{"compound": "MoWO6", "space_group": "P4cc, tetragonal", "system": "substitutional vanadium on the Mo site, substituted fraction x = 1/4", "method": "DFT (PBEsol)", "remark": "doubtful: the cells may differ in a second way, such as a distortion that only some of them made, so their differences needn't come from the stated change", "lattice parameter along the a axis [Å]": 5.251, "lattice volume change on a per-atom basis [%]": 2.014}
{"compound": "TiAl2MgO6", "space_group": "P-3m1, trigonal", "method": "r2SCAN meta-GGA", "lattice parameter along the a axis [Å]": 2.998, "length of lattice vector c [Å]": 13.90}
{"compound": "AlIn5Sb6", "space_group": "P1, triclinic", "method": "DFT (PBE)", "lattice parameter along the a axis [Å]": 4.636, "b-axis length [Å]": 8.063, "length of lattice vector c [Å]": 12.28}
{"compound": "In4PAs3", "space_group": "R3m, rhombohedral", "method": "r2SCAN meta-GGA", "lattice parameter along the a axis [Å]": 4.284, "length of lattice vector c [Å]": 41.97}
{"compound": "Nb3CN2", "space_group": "P-6m2, hexagonal", "system": "substitutional W on the Nb site (W_Nb) (next to 3 C and 3 N), substituted fraction x = 1/12", "method": "DFT (PBEsol)", "lattice parameter along the a axis [Å]": 2.954, "length of lattice vector c [Å]": 8.540, "mean dopant–neighbour distance over the 6 closest atoms [Å]": 2.201, "lattice volume change on a per-atom basis [%]": -0.694}
{"compound": "MgB2TiO6", "space_group": "R-3", "method": "DFT (PBEsol)", "lattice parameter along the a axis [Å]": 4.658, "length of lattice vector c [Å]": 14.55}
{"compound": "Nb3S2O2", "space_group": "Pm, monoclinic", "system": "substitutional P on the S site (P_S) (site 3 of 4), with 12.5% phosphorus", "method": "DFT (PBE)", "lattice parameter along the a axis [Å]": 8.966, "b-axis length [Å]": 3.197, "length of lattice vector c [Å]": 9.134, "mean dopant–neighbour distance over the 4 closest atoms [Å]": 2.449, "lattice volume change on a per-atom basis [%]": 0.882}
{"compound": "GaZr2", "space_group": "I4/mcm, tetragonal", "experiment": "a = 6.712, c = 5.443 Å (CuAl2 type)", "method": "r2SCAN meta-GGA", "lattice parameter along the a axis [Å]": 6.705, "length of lattice vector c [Å]": 5.432}
{"compound": "SnAuNi2", "space_group": "P4/mmm, tetragonal", "method": "DFT (PBE)", "lattice parameter along the a axis [Å]": 4.145, "length of lattice vector c [Å]": 3.481}
{"compound": "Mg2Cd3In3", "space_group": "P1", "method": "DFT (PBEsol)", "lattice parameter along the a axis [Å]": 4.424, "b-axis length [Å]": 5.498, "length of lattice vector c [Å]": 8.310, "theoretical density [g/cm3]": 6.814, "average nearest-neighbor distance [Å]": 3.104, "average distance from Mg to its 12 nearest neighbors [Å]": 3.157}
{"compound": "β-silicon nitride", "system": "substitutional C on the N site (C_N) (site 1 of 2), substituted fraction x = 1/16", "method": "DFT (PBEsol)", "lattice parameter along the a axis [Å]": 7.710, "length of lattice vector c [Å]": 2.913, "mean dopant–neighbour distance over the 3 closest atoms [Å]": 1.818, "lattice volume change on a per-atom basis [%]": 1.421}
{"compound": "vacancy-ordered double perovskite cesium hexachloroplumbate(IV)", "experiment": "a = 10.44 Å (K2PtCl6 type (J1_1))", "method": "DFT (PBE)", "lattice parameter along the a axis [Å]": 10.82}
{"compound": "ZnCdO2", "space_group": "P3m1, trigonal", "method": "DFT (PBE)", "lattice parameter along the a axis [Å]": 3.447, "length of lattice vector c [Å]": 11.38}
{"compound": "CdGePAs", "space_group": "R3m, rhombohedral", "method": "DFT (PBEsol)", "lattice parameter along the a axis [Å]": 4.102, "length of lattice vector c [Å]": 19.93, "theoretical density [g/cm3]": 4.991, "average nearest-neighbor distance [Å]": 2.390, "minimum atomic pair distance r_min [Å]": 2.262}
{"compound": "SnLi2N2", "space_group": "P-3m1, trigonal", "method": "DFT (PBE)", "lattice parameter along the a axis [Å]": 3.291, "length of lattice vector c [Å]": 5.492, "theoretical density [g/cm3]": 5.178, "average nearest-neighbor distance [Å]": 2.113, "minimum atomic pair distance r_min [Å]": 2.072}
{"compound": "beta-germanium(IV) nitride", "space_group": "P63/m, hexagonal", "system": "substitutional C on the N site (C_N) (site 2 of 2), substituted fraction x = 1/16", "method": "DFT (PBEsol)", "lattice parameter along the a axis [Å]": 8.071, "length of lattice vector c [Å]": 3.100, "mean dopant–neighbour distance over the 3 closest atoms [Å]": 1.891, "lattice volume change on a per-atom basis [%]": 1.089}